formula & symmetry & system & method & remark & result \\
\hline
clean AlN(10$\bar{1}$0) surface & - & C atom (in C6H18HfN3; bonded to 3 H and N; C-N 1.46 Å) of the adsorbed product of the step Hf(NMe2)4 → Hf(NMe2)3* + NMe2*, areal coverage of 1.08 per square nanometer & PBEsol ΔSCF on r2SCAN+rVV10 geometries & not checked against measurements; the product may have lower forms & core-level C 1s binding-energy shift relative to C bonded to 3 H and N in gaseous Hf(NMe2)4, a mean over 8 such atoms -0.60 eV \\
TiN(111), with a full layer of NH in the places of the next N & - & reaction N-H* + SiH2(NEt2)2 → N-SiH2(NEt2)* + HNEt2 (first ligand exchange), 0.93 nm² cell & r2SCAN+rVV10 & crowded by its periodic images & change in activation energy on including ZPE, with the adsorbed state as the initial state -0.05 eV; zero-point energy correction to the transition-state energy relative to the separated reactants -0.04 eV \\
gaseous Sc(NH2)(OEt)2⁺ & - & doublet, cation of: amidodiethoxoscandium & ωB97X-D3(BJ) & - & ZPE 4.486 eV \\
Si diffusion along the coincidence interface of Mo(110) with Ta-terminated WC-type TaN(0001) & - & matched at 15:14 surface cells, rotated by 0.4°, TaN strained by 1.4% and -0.7% & RPBE & the same calculation in r2SCAN missed its lab check; an idealized interface & E$_{segr}$ vs the solute in its ground-state site in bulk Mo (<0 = bound) -0.36 eV \\
La-substituted polar orthorhombic ZrO$_{2}$ with La on 6.25% of cation sites and 1.56% of the O sites vacant to compensate it & - & biaxially strained (+2%) (111) film, single Zr$_{30}$La$_{2}$O$_{63}$ SQS, coherent polarization reversal, O-crossing path through Pbcm (cation planes traversed) & PBEsol & not checked against measurements & ΔE$_{sw}$ (switching barrier) 135.9 meV per formula unit; energy offset of the reversed-polarization state from the starting state, without dopant migration -0.9 meV per formula unit; ½ΔP on switching, c-axis component 70.0 μC/cm2 \\
interstitial O in the near-interface region of the Al$_{2}$O$_{3}$/Ga-terminated GaAs(001) system & - & 0.5 Å into the GaAs from interface 2, the lower cation-terminated (001) face of GaAs against Al2O3, bonded to 1 As + 1 Ga at charge 0, bonded to 1 Al + 2 Ga at charge -2 & HSE06 & one site in one model; shallow levels aren't counted; its depth differs with its charge & stable charge state q at E$_{F}$ = E$_{V}$ (GaAs) 0.00 e; lowest-energy charge state with the Fermi level at the GaAs CBM -2 e \\
cleavage of the SiHF-Si back bond (the Si-Si bond) by aqueous HF and H$_{3}$O⁺ on an edge of a ten-atom Si cluster capped with H, representing a Si(100) face & - & associative mechanism, not the lowest pathway located, 3 additional explicit waters, preformed etchant complex at 1 mol/L & LC-ωPBE-D3(BJ)/SMD//B3LYP-D4 & this method missed its lab check; the vibrations don't confirm a saddle & activation free energy at 25 °C (largest rise from the reactants or any earlier minimum) 127.6 kJ mol⁻¹ \\
cubic perovskite SrTiO$_{3}$ & - & gold substitutional on titanium (AuTi) & r²SCAN & the spin is unsure & number of unpaired electrons (q = +1) 0.0; number of unpaired electrons (q = 0) 1; number of unpaired electrons (q = -3) 0.0; Au local moment for q = 0 (PAW sphere) 0.40 Bohr magnetons \\
gas-phase reaction WH$_{3}$Br$_{2}$ + H$_{2}$ → WH$_{4}$Br + HBr & - & - & collision-limit rate theory on ωB97M-V//ωB97X-D3(BJ) & this method missed its lab check on rates; no saddle was found, and the real rate may be far lower; strong spin-orbit coupling is left out & log10 of an upper bound on the fraction of collisions that lead to reaction at 100 °C in the high-pressure limit -19.0; log10 of an upper bound on the fraction of collisions that lead to reaction at 200 °C in the high-pressure limit -14.8; log10 of an upper bound on the fraction of collisions that lead to reaction at 300 °C in the high-pressure limit -12.1; log10 of an upper bound on the fraction of collisions that lead to reaction at 400 °C in the high-pressure limit -10.2 \\
4H-SiC & - & silicon on the carbon site adjacent to a fluorine substitutional on carbon (SiC–FC), 4H polytype, +3 charge state, C site with 4 Si neighbors at 1.89 Å & r²SCAN & such values missed their lab check; the frozen core may make Si's shifts 10 to 20% too large & defect-induced change in the 2p binding energy of one silicon atom 3.4 Å from the center of the defect (initial-state model, relative to the perfect crystal) 1.30 eV; defect-induced change in the 2p binding energy of one silicon atom 3.5 Å from the center of the defect (initial-state model, relative to the perfect crystal) 0.51 eV \\
clean CuO(111) surface & - & reaction Cu* + 2 HCl(g) + NH3(g) → Cu vacancy holding 2 H + CuCl2(NH3)(g) at a top Cu atom (originally bonded to 3 O), periodic surface cell, 1.39 nm² in area & r2SCAN+rVV10 & not checked against measurements; another spin state is close in energy; r2SCAN+rVV10 distorts this crystal's cell & energy of the overall reaction per atom removed -1.56 eV \\
Co(CH$_{2}$CHCH$_{2}$)(CO)$_{3}$ adsorbed on Si-terminated CoSi$_{2}$(111) precovered with 6.1 Co per nm² & - & slab area 1.49 × 10⁻¹⁴ cm² per cell & rev-vdW-DF2 & a bond is so stretched that an adsorbate may be little more than its pieces & shortest Co–Si bond length between adsorbate and surface 2.26 Å; shortest Co_ads–Co_surf distance 2.54 Å; shortest C–Co bond length between adsorbate and surface 1.75 Å; maximum C–C bond distance in the adsorbate 1.47 Å; maximum Co–C bond distance in the adsorbate 2.12 Å; maximum C–O bond distance in the adsorbate 1.17 Å \\
amorphous ternary oxide containing indium and gallium in a mole ratio of 2 to 1 & - & O atom (of a hydroxyl; neighbours In at 2.22 Å (which has 5 O), Ga at 2.22 Å (6 O), In at 2.43 Å (6 O); H at 0.971 Å; 0.97 Å from the defect) at interstitial H (charge +1; as a hydroxyl; nearest metals In at 2.6 Å, Ga at 2.6 Å, In at 2.7 Å, In at 2.8 Å and In at 3.5 Å) & LAK on r2SCAN geometries & such values missed their lab check; a learned potential made the glass & C_Q (e²qQ/h) of ¹⁷O -6.60 MHz; asymmetry η$_{Q}$ of the quadrupole coupling tensor 0.44 \\
clean RuAl(110) surface & - & N atom (bonded to 2 C and Ta; one of 3 alike) of intact adsorbed Ta(NMe2)5, areal coverage of 1.00 per square nanometer & PBEsol ΔSCF on r2SCAN+rVV10 geometries & not checked against measurements; at best metastable, as a reacted form is lower & core-level N 1s binding-energy shift (relative to N bonded to 2 C and Ta in gaseous Ta(NMe2)5, a mean over 5 such atoms, after adding the adsorbate-free surface's work function) -0.18 eV \\
Nb$_{2}$N & No. 162 & migration of the tantalum interstitial & optB86b-vdW on r2SCAN geometries & not checked against measurements; a lower, disordered structure isn't counted; a lower path may be missing & E$_{m}$ in the (001) plane 0.74 eV; solution energy at the highest saddle point, relative to bulk Ta 8.35 eV; interstitial migration energy E$_{m}$ along a path that never takes a substitutional site 0.40 eV \\
Cl-modified Al(111) (10.9 Cl nm⁻² added to the bare surface) & - & recoil ejection of Cl from the surface, Cl knocked outward at 0° to the surface normal, no atom higher, 1 Cl-Al bond to the substrate, 0.83 nm² supercell at 0 K & r2SCAN molecular dynamics & this method missed its lab check on differences between elements' cohesive energies & minimum recoil kinetic energy needed to escape the surface 6.55 eV; threshold recoil energy as a multiple of the removal energy without relaxation 1.31 \\